| Compound | Space group | System | Functional | Remark | Result |
|---|---|---|---|---|---|
| Al3Pd2RhHf3 | P-62m | - | DFT-HSE06 | doubtful: it includes the strain energy of another functional's geometry | formation energy -0.9 eV per atom |
| Tl2Na3Br5 (100) surface | C2/m | 6.3 Å thick | mBEEF | - | ionization potential 6.7 eV |
| tetragonal YSi2 | - | Gd atom occupying an Y lattice site (GdY), sublattice concentration 1/10 | MACE-MPA-0 (machine-learned potential) | - | substitution energy -0.1 eV |
| Hg2Zn3Se2Te3 | R3m | (11-20) surface, 8.6 Å film | DFT (LDA) | - | calculated smallest direct gap 1.041 eV |
| Fe4CoGa | P4/mmm | (101) surface, 10.8 Å film | DFT-r2SCAN | - | density of states within about 0.2 eV of the Fermi level 0.552 states/eV per atom; spin polarisation near the Fermi level -47.12 %; largest spin moment on one atom 3.150 μB |
| Bi2SSe2 | - | 2D sheet | DFT-HSE06 | - | calculated widest gap near the Fermi level 1.540 eV; calculated gap between filled and empty levels 1.540 eV |
| AlRh5Ti4 | P4/mmm | - | AM05 | - | density of states within about 0.2 eV of the Fermi level 0.951 states/eV per atom |
| CuB2SnO6 | P-1 | F atom occupying an O lattice site (FO) (site 1 of 3), sublattice concentration 1/18 | DFT-PBEsol | - | net spin moment of the cell 2 μB; largest spin moment on one atom 0.501 μB |